Calculated properties

Formula; Symmetry; Method; Enthalpy of formation [eV per atom]
Sr2MgIn4Al3; P-4m2; r2SCAN; -0.35